Hf₄O(110) (Cmce) by r2SCAN+rVV10 → specific surface energy 2.4 J/m2
In₂BiTe(101̄4) (R3̄m) by DFT-r2SCAN → specific surface energy 0.2 J/m2
Cd₈Al₈Sb₇AsTe₈(134̄) (P1) by DFT-r2SCAN → specific surface energy 0.4 J/m2
Sc₈Sb₄Se₃(001) (C2/m) by DFT-r2SCAN → specific surface energy 0.5 J/m2
Tl₂Mn₃F₈(110) (Cmmm) by r2SCAN+U (remark: may be polar) → specific surface energy 0.5 J/m2
Ta₂CTe₂(0001) (P3m1) by vdW-DF-cx → specific surface energy 0.2 J/m2
La2MgCo2 (P4/mbm), (001) surface by DFT-r2SCAN → specific surface energy 0.9 J/m2
Ru₅Si₃(001) (Pbam) by DFT-r2SCAN → specific surface energy 2.3 J/m2
TiNb₃C₄(010) (Cmmm) by DFT-r2SCAN → specific surface energy 1.6 J/m2
AgCuZnSnTe₄(112) (I4̄) by DFT-r2SCAN (remark: may be polar) → specific surface energy 0.4 J/m2
Sr₃InP₃(101) (Pnma) by DFT-r2SCAN → specific surface energy 0.7 J/m2
Tl₂Cu₂S₃(101) (Pnma) by DFT-r2SCAN → specific surface energy 0.2 J/m2
Ti₅In₂(101) (P2₁/m) by DFT-r2SCAN → specific surface energy 1.7 J/m2
Hf₂Ge(112) (I4/mcm) by DFT-PBEsol → specific surface energy 2.2 J/m2
La6As5Te (C2/m), (131) surface by DFT-PBEsol → specific surface energy 0.6 J/m2
Te₂O₅ (tellurium pentoxide) (P2₁), (001) slab by DFT-r2SCAN → specific surface energy 0.5 J/m2